Computed values

We ran optB88-vdW on yttrium scandium aluminum nitride (YScAlN3) [Imm2] and found that its mh* (harmonic average over directions) is 0.392 mₑ.

When GeMgSb2 [Pna2_1] (-1% (001) biaxial strain) is calculated with DFT-PBE, the mh* (harmonic average over directions) is 0.104 mₑ.

When cubic ClCsO4 [F-43m] (+3.6% (111) biaxial strain) is calculated with HSE06@PBE, the calculated lowest direct bandgap is 7.091 eV.

When vanadium niobium carbide (VNbC2) [P-6m2] (at the lattice parameters of TaNbC2) is calculated with MACE-MPA-0 (machine-learned potential) (remark: without LO-TO splitting), the ω_max(Γ) is 528 cm⁻¹.